Calculated properties

1. CdCl$_{8}$Y$_{2}$ (C2/m, No. 12): r2SCAN+rVV10 energy above hull (E$_{hull}$) 22 meV per atom, cohesive energy per atom 4.20 eV/atom, theoretical density 3.51 g/cm^3
2. Ag5PTe4Br2 (Amm2): r2SCAN+rVV10 average net Bader charge per Ag atom 0.28 e, average net Bader charge per P atom -0.22 e, average net Bader charge per Te atom -0.03 e, average net Bader charge per Br atom -0.54 e
3. Ba$_{2}$Ca$_{8}$Mg (P4/mmm, No. 123): r²SCAN barium 5p occupation number per atom 6.0, centroid of the occupied Ba 5p PDOS (E$_{F}$ = 0) -14.31 eV
4. AgRuSc$_{4}$ (P4/mmm, No. 123): r²SCAN formation energy from the elements -0.29 eV/atom
5. BaGaGe$_{2}$Mg (I$\bar{4}$m2, No. 119): r²SCAN germanium 4s occupation number per atom 1.6, centroid of the occupied Ge 4s PDOS (E$_{F}$ = 0) -8.11 eV, germanium 4p occupation number per atom 3.4, centroid of the occupied Ge 4p PDOS (E$_{F}$ = 0) -2.44 eV
6. Br$_{6}$K$_{2}$NaTl (P2$_{1}$/c, No. 14): r2SCAN+rVV10 potassium 3p occupation number per atom 6.0, potassium 3p band centre (filled states only, valence band top at zero) -11.53 eV, thallium 6s occupation number per atom 1.1, thallium 6s band centre (filled states only, valence band top at zero) -5.26 eV, thallium 6p occupation number per atom 1.4, bromine 4p occupation number per atom 5.5
7. CaCdCl$_{4}$ (P2/m, No. 10): r2SCAN+rVV10 electron m* at 10° relative to the a axis 0.43 mₑ, electron effective mass along the b axis 0.44 mₑ, electron effective mass at 10° from the normal to the ab plane 0.73 mₑ
8. Ag$_{2}$InTi (Fm$\bar{3}$m, No. 225): r²SCAN elastic constant C$_{11}$ 106 GPa, elastic constant C$_{12}$ 102 GPa, elastic constant C$_{44}$ 70.4 GPa
9. Ba$_{2}$Mg$_{2}$Zn (C2/c, No. 15): r²SCAN barium 5p occupation number per atom 6.0, centroid of the occupied Ba 5p PDOS (E$_{F}$ = 0) -14.26 eV, zinc 3d occupation number per atom 10, centroid of the occupied Zn 3d PDOS (E$_{F}$ = 0) -7.06 eV
10. K3AgSn3Se8 (P4/nbm): r2SCAN+rVV10 mean atomic volume 29.2 Å3/atom
11. Nb2Se2S (P21/m): r²SCAN elastic constant C$_{44}$ 60.2 GPa, elastic constant C$_{55}$ 50.9 GPa, elastic constant C$_{66}$ 40.5 GPa, elastic constant C$_{15}$ 9.5 GPa, elastic constant C$_{25}$ 7.4 GPa, elastic constant C$_{35}$ 23.5 GPa
12. CaYPt2P2 (P-3m1): r²SCAN (ρλ)_max (worst transport axis) 881 ×10⁻¹⁶ Ω m²
13. CaNi2Al9 (I41/amd): r²SCAN magnitude of e²qQ/h at the Ni site 2.41 MHz, highest zero-field quadrupole resonance frequency of the Ni nuclei 1.21 MHz
14. GdKO$_{8}$Se$_{2}$ (P$\bar{3}$m1, No. 164): r²SCAN formation energy from the elements -1.65 eV/atom
15. Al$_{7}$Pd$_{2}$Zr$_{3}$ (R$\bar{3}$m, No. 166): r²SCAN density of states at the Fermi level 0.27 per eV per atom
16. F$_{5}$ScSn (Immm, No. 71): r²SCAN energy above hull (E$_{hull}$) 91 meV per atom, cohesive energy per atom 5.04 eV/atom, theoretical density 3.55 g/cm^3, ΔE$_{f}$ with SOC -3.366 eV/atom
17. TiPtCu (Cmcm): r²SCAN density of states at the Fermi level 0.61 per eV per atom
18. TiAgAl2 (P4/mmm): r²SCAN average interband ε₂ between 800 and 2500 nm 22
19. Ca2Pd3Au (R-3m): r²SCAN perceptual lightness L* 80, a* 1, CIELAB b* 5, CIELAB chroma C* 6
20. CRhV$_{3}$ (C2/m, No. 12): r²SCAN V–C nearest-neighbor distance 1.94 angstrom, V–Rh nearest-neighbor distance 2.52 angstrom
21. MgNiAu2 (I-4m2): r²SCAN Mg–Au nearest-neighbor distance 2.76 angstrom, Ni–Au nearest-neighbor distance 2.76 angstrom
22. Ba4ScU3O12 (C2/m): r2SCAN+U total magnetic moment per atom 0.25 μB per atom
23. Rb4As2O7 (C2): r²SCAN ΔE(VB1–VB2) 0.01 eV
24. Be$_{2}$F$_{8}$HgSr (C2/m, No. 12): r²SCAN effective mass of holes in the b direction 7.7 mₑ, effective mass of holes normal to the (100) plane 8.6 mₑ
25. Ag$_{2}$F$_{4}$HNa (Fmm2, No. 42): r²SCAN formation energy from the elements -1.70 eV/atom
26. Rb2V3O8 (P4bm): r2SCAN+U T$_{Curie}$ 0.89 K, MFA critical temperature T$_{c}$ 1.6 K, Weiss temperature 1.6 K, spin-wave bandwidth 1.7 meV, spin-wave stiffness constant D 2.5 meV Å², exchange stiffness coefficient 0.00 pJ/m
27. Ge$_{4}$IrPd$_{3}$Sr$_{2}$ (P$\bar{4}$m2, No. 115): r²SCAN reflectivity for light of wavelength 450 nm 49 %, reflectivity for light of wavelength 550 nm 61 %, reflectivity for light of wavelength 633 nm 65 %, reflectivity for light of wavelength 650 nm 65 %
28. GdVO4 (P4/nbm): r2SCAN shifted to the HSE06 gap long-wavelength refractive index 2.22, electronic dielectric constant 4.91, refractive index at 589 nm 2.29, long-wavelength refractive-index anisotropy 0.140, 589 nm birefringence 0.156, constringence 23
29. Ti4Co3 (R-3): r²SCAN elastic constant C$_{15}$ 4.0 GPa
30. InMgPt (P$\bar{6}$2m, No. 189): r²SCAN reflectivity for light of wavelength 450 nm 69 %, reflectivity for light of wavelength 550 nm 75 %, reflectivity for light of wavelength 633 nm 74 %, reflectivity for light of wavelength 650 nm 75 %
31. IrPdZnZr (F$\bar{4}$3m, No. 216): r²SCAN density of states at the Fermi level 0.53 per eV per atom
32. Fe$_{2}$Mn$_{2}$Ru (C2/m, No. 12): r²SCAN total magnetic moment per atom 0.00 μB per atom